{"compound": "PtCu3", "space_group": "Pm-3m", "method": "r2SCAN", "Fermi-level density of states g(EF) in the presence of SOC [per eV per atom]": 0.45, "cohesion energy calculated with SO coupling [eV per atom]": 4.35}
{"compound": "Fe1 Ge1 Ni2 O6", "space_group": "P1", "method": "r²SCAN+U", "largest sphere-integrated spin magnetisation [Bohr magnetons]": 3.91}
{"compound": "Ti4RhC2Se", "space_group": "P-6m2", "method": "r2SCAN", "ρλ product along the least favorable axis [×10⁻¹⁶ Ω m²]": 50.8}
{"compound": "Ca2RhAgN", "space_group": "P4/mmm", "method": "r2SCAN", "elastic modulus c11 [GPa]": 127, "elastic modulus c12 [GPa]": 24.2, "elastic modulus c13 [GPa]": 47.8, "elastic modulus c33 [GPa]": 321, "elastic modulus c44 [GPa]": 31.7, "elastic modulus c66 [GPa]": 29.0}
{"compound": "Ag1 P1 S1", "space_group": "Pnma", "method": "r2SCAN", "electron mass parallel to the b-axis [mₑ]": 0.16, "electron effective mass me* along the c direction [mₑ]": 3.0, "electron m* (∥ a) [mₑ]": 9.7}
{"compound": "Au4 La1 Sc2 Zn1", "space_group": "R-3m", "method": "r2SCAN", "Fermi-level density of states g(EF) in the presence of SOC [per eV per atom]": 0.57}
{"compound": "Y5Rh2Cu", "space_group": "I4/mcm", "method": "r2SCAN", "average Bader volume per Y atom [Å^3]": 19.1, "average Bader volume per Rh atom [Å^3]": 31.2, "average Bader volume per Cu atom [Å^3]": 35.1}
{"compound": "Ag1 Pd4 Sb3 Sr2", "space_group": "P-4m2", "method": "r2SCAN", "width of the hyperbolic region [eV]": 0.00, "mean ε2 over 800–2500 nm (interband only, no Drude term)": 22}
{"compound": "Br6 Co2 Rb1 Tl1", "space_group": "C2/c", "method": "r²SCAN+U+rVV10", "nearest-neighbour Co–Br distance [Å]": 2.37, "nearest-neighbour Tl–Br distance [Å]": 3.17, "nearest-neighbour Rb–Br distance [Å]": 3.49}
{"compound": "Cs2HfTe3O12", "space_group": "R-3m", "method": "r2SCAN", "nearest-neighbour Te–O distance [Å]": 1.87, "nearest-neighbour Hf–O distance [Å]": 2.06, "nearest-neighbour Cs–O distance [Å]": 3.18}
{"compound": "orthorhombic BaSi2", "space_group": "Pnma", "method": "r2SCAN", "shortest Si–Si bond length [Å]": 2.38, "nearest-neighbour Ba–Si distance [Å]": 3.39}
{"compound": "ordered Mg0.5Cd0.25Zn0.25O", "space_group": "I-42m", "method": "r2SCAN", "elastic modulus c11 [GPa]": 153, "elastic modulus c12 [GPa]": 114, "elastic modulus c13 [GPa]": 114, "elastic modulus c33 [GPa]": 141, "elastic modulus c44 [GPa]": 62.9, "elastic modulus c66 [GPa]": 61.4}
{"compound": "Ag1 Ir1 Sr5", "space_group": "C2/c", "method": "r2SCAN", "average Bader volume per Sr atom [Å^3]": 34.8, "average Bader volume per Ir atom [Å^3]": 67.6, "average Bader volume per Ag atom [Å^3]": 67.8}
{"compound": "Ni1 O4 Pt1", "space_group": "Cmmm", "method": "r²SCAN+U", "volume per atom [Å3/atom]": 10.4}
{"compound": "Zn3In5", "space_group": "P-1", "method": "r2SCAN", "intraband plasma frequency [eV]": 5.16, "vF,rms [×10⁵ m/s]": 8.06, "interconnect figure of merit ρλ [×10⁻¹⁶ Ω m²]": 16.1, "minimum plasma frequency [eV]": 4.78, "ħω_p (max) [eV]": 5.57, "product of bulk resistivity and mean free path (ρ0λ) along the optimal axis [×10⁻¹⁶ Ω m²]": 14.1}
{"compound": "Tl2Ca2PuO6", "space_group": "C2/m", "method": "r2SCAN", "m*_DOS (electrons) [mₑ]": 1.7, "effective DOS Nc (T = 300 K) [cm^-3]": 5.7e+19, "E(next same-spin CB) − E(lowest CB) [eV]": 0.15, "separation between Ec↑ and Ec↓ [eV]": 0.68, "valence-band hole effective mass [mₑ]": 4.8, "hole density-of-states effective mass [mₑ]": 2.6}
{"compound": "Au2 Ca1", "space_group": "P6/mmm", "method": "r2SCAN", "volume-normalised absorption cross-section of a small spherical particle in water over 400–700 nm [μm²/μm³]": 25, "volume-normalised absorption cross-section of a small spherical particle in water over 700–1350 nm [μm²/μm³]": 13}
{"compound": "Cs2 Ge1 S2 Te1", "space_group": "C2/m", "method": "r²SCAN+rVV10", "calculated Eg^dir (with SOC) [eV]": 1.95}
{"compound": "C8H8Cl2O6", "space_group": "P2_1/c", "method": "r²SCAN+rVV10", "elastic modulus c44 [GPa]": 6.3, "elastic modulus c55 [GPa]": 5.2, "elastic modulus c66 [GPa]": 12.6, "elastic modulus c15 [GPa]": -6.1, "elastic modulus c25 [GPa]": -1.1, "elastic modulus c35 [GPa]": 1.1}
{"compound": "Sr2PdCuAs4", "space_group": "Amm2", "method": "r2SCAN", "real part of the relative permittivity at 633 nm": -1.3, "imaginary part of the dielectric function at 633 nm": 7.5}
{"compound": "C3 Ca3 I2", "space_group": "Cmcm", "method": "r2SCAN", "calculated Eg^dir (with SOC) [eV]": 1.44}
{"compound": "Ca3 Ni1 O6 Ti1", "space_group": "R-3c", "method": "r²SCAN+U", "magnetic moment [μ_B/atom]": 0.18}
{"compound": "Sc3Rh4", "space_group": "R-3", "method": "r2SCAN", "reflectance at 450 nm [%]": 45, "reflectance at 550 nm [%]": 48, "reflectance at 633 nm [%]": 58, "reflectance at 650 nm [%]": 60}
{"compound": "Ge1 Hg1 Na2 O4", "space_group": "Pmn2_1", "method": "r2SCAN", "nearest-neighbour Ge–O distance [Å]": 1.75, "nearest-neighbour Na–O distance [Å]": 2.23, "nearest-neighbour Hg–O distance [Å]": 2.26}